Simulation summary

r2SCAN+rVV10 on r2SCAN geometries gives amorphous La₂Si₂O₇ with one added Ru atom (charge +1, Fermi level at mid-gap, mean over cells' lowest sites) (remark: not checked against measurements; a learned potential made the glass) an E_sol (ref. bulk Ru) of 2.81 eV and a solution energy referenced to the isolated Ru atom of -3.86 eV. DFT (r2SCAN) predicts that an interstitial O atom in wolfram [Pm3̄n, cubic] (most stable site, O next to 5 W, O taken from H2O with release of H2) (remark: this method missed its lab check on heats of solution) has a dissolution energy neglecting zero-point vibrations of 2.13 eV and a heat of solution with zero-point correction of 1.93 eV. DFT (r2SCAN) gives Ru interstitial in hydrogenated amorphous silicon carbonitride (a-SiCN:H, 21 at.% H) (charge -1, Fermi level at mid-gap, mean over cells' lowest sites) (remark: not checked against measurements; the glass is a bond-switching model; the guest binds to a flaw of the glass in some cells; the glass settled further in some cells) an E_sol (ref. bulk Ru) of 0.19 eV and a solution energy referenced to the isolated Ru atom of -6.09 eV. PBEsol on r2SCAN geometries gives Al on W's site in WSi2 [I4/mmm] (remark: not checked against measurements; may not be converged with the cell's size) an E_sol(Al), μ_Al = E_bulk(Al), μ_W = E_bulk(W) of 3.24 eV. rev-vdW-DF2 on r2SCAN+rVV10 geometries gives one Xe atom in hydrogenated amorphous carbon (a-C:H) with 36% H (modelled as C96H54) (at one cell's lowest site, centred 2.36 Å from the nearest atom of the undisturbed glass, closest contact Xe to H 2.67 Å) (remark: not checked against measurements; the glass is a bond-switching model) an incorporation energy relative to the isolated gas species (negative if bound) of 0.60 eV. rev-vdW-DF2 on r2SCAN+rVV10 geometries gives one H2O molecule in a-SiO₂ with a low mass density (at one cell's lowest site, centred 3.02 Å from the nearest atom of the undisturbed glass, closest contact H to O 2.21 Å) (remark: not checked against measurements; the glass is a bond-switching model) an incorporation energy relative to the isolated gas species (negative if bound) of -0.46 eV. PBEsol on rescaled r2SCAN geometries gives boron trapped by the titanium vacancy in titanium monosilicide [Pnma, orthorhombic] (B next to 3 Si and 6 Ti, host Si displaced off the lattice sites, including the vacancy's formation, B taken from B2H6 with release of H2, removed Ti referred to the pure element) (remark: not checked against measurements) a dissolution energy neglecting zero-point vibrations of 3.41 eV and an energy of solution corrected for zero-point vibrations using r2SCAN frequencies of 3.07 eV. PBEsol on r2SCAN geometries gives a Ge substitutional on Al in titanium trialuminide [I4/mmm, tetragonal] (the lowest of the inequivalent sites, rich limits set by the pure elements or spontaneous vacancies, ignoring other compounds) (remark: not checked against measurements) an E_sol(Ge), Ti-rich, μ_Ge = E_bulk(Ge) of -0.82 eV and an E_sol(Ge), Al-rich, μ_Ge = E_bulk(Ge) of -0.28 eV. HSE06 on r2SCAN geometries predicts that interstitial Ga in H-free amorphous SiOC at 9% C (charge +3, Fermi level at mid-gap, mean over cells' lowest sites) (remark: not checked against measurements; the glass is a bond-switching model) has a solution energy referenced to the isolated Ga atom of 2.84 eV. DFT (r2SCAN) gives amorphous Y₂O₃ with one added Cu atom (charge -1, Fermi level at mid-gap, mean over cells' lowest sites) (remark: not checked against measurements; a learned potential made the glass; charge or spin leaves the guest in some cells; the glass settled further in some cells) an E_sol (ref. bulk Cu) of 2.67 eV and a solution energy referenced to the isolated Cu atom of -1.23 eV. DFT (r2SCAN) predicts that interstitial B in TiSi2 [Fddd] (most stable site, B next to 4 Si and 2 Ti, B taken from B2H6 with release of H2) (remark: not checked against measurements) has a dissolution energy neglecting zero-point vibrations of 0.75 eV and a heat of solution with zero-point correction of 0.41 eV. PBEsol on r2SCAN geometries predicts that an Au substitutional on Si in tantalum disilicide [P6₂22, hexagonal] (rich limits set by the pure elements or spontaneous vacancies, ignoring other compounds) (remark: not checked against measurements) has an E_sol(Au), Ta-rich, μ_Au = E_bulk(Au) of 0.63 eV and an E_sol(Au), Si-rich, μ_Au = E_bulk(Au) of 1.50 eV. PBEsol on r2SCAN geometries predicts that a Zn substitutional on N in TiAlN₂ [I4₁/amd, tetragonal] (an ordered alloy) (remark: not checked against measurements) has a dissolution energy of Zn with bulk Zn and N₂ as reference states of 9.14 eV. DD-PBE0 on r2SCAN geometries gives an extra Ru atom in amorphous Ta2O5 (charge 0, mean over cells' lowest sites) (remark: not checked against measurements; a learned potential made the glass) a solution energy referenced to the isolated Ru atom of -2.97 eV. rev-vdW-DF2 on r2SCAN+rVV10 geometries gives one Ar atom in vitreous Al₃O₃N (at one cell's lowest site, centred 1.54 Å from the nearest atom of the undisturbed glass, closest contact Ar to O 2.74 Å) (remark: not checked against measurements; a learned potential made the glass; bonds of the glass change) an incorporation energy relative to the isolated gas species (negative if bound) of 1.63 eV. DFT (r2SCAN) predicts that amorphous Nb₂O₅ with one added Mo atom (charge +1, Fermi level at mid-gap, mean over cells' lowest sites) (remark: not checked against measurements; a learned potential made the glass) has an E_sol (ref. bulk Mo) of -0.64 eV and a solution energy referenced to the isolated Mo atom of -6.25 eV.